Simulation summary

## gaseous CFBr, name: bromofluoromethylene
binary-encounter-Bethe (BEB) theory on Hartree-Fock orbitals with an ωB97M-V threshold results
remark: not checked against measurements
Maxwellian-averaged ionization rate coefficient at an electron temperature of 2 eV: 1.4e-16 m³/s
Maxwellian-averaged ionization rate coefficient at an electron temperature of 3 eV: 1.2e-15 m³/s
Maxwellian-averaged ionization rate coefficient at an electron temperature of 5 eV: 8.2e-15 m³/s
Maxwellian-averaged ionization rate coefficient at an electron temperature of 10 eV: 4.3e-14 m³/s

## gaseous Bi(OH), name: hydroxobismuth
binary-encounter-Bethe (BEB) theory on Hartree-Fock orbitals with an ωB97M-V threshold results
remark: not checked against measurements
Maxwellian-averaged ionization rate coefficient at an electron temperature of 2 eV: 6.5e-16 m³/s
Maxwellian-averaged ionization rate coefficient at an electron temperature of 3 eV: 3.5e-15 m³/s
Maxwellian-averaged ionization rate coefficient at an electron temperature of 5 eV: 1.6e-14 m³/s
Maxwellian-averaged ionization rate coefficient at an electron temperature of 10 eV: 6.1e-14 m³/s